Simulation summary

Q: What does rev-vdW-DF2 give for the elementary step Al(C2H5)Cl2* + * → Al(C2H5)Cl* + Cl* on θ-CuAl2(001) with Al termination?
A: The Al-Cl separation at the saddle point for the dissociating bond is 3.22 angstrom, the magnitude of the imaginary frequency at the transition state in the rigid-slab approximation is 71 1/cm, the Bader charge on the adsorbate in the transition state (net) is -1.34 e and the ZPE correction to E_a,fwd is -0.02 eV.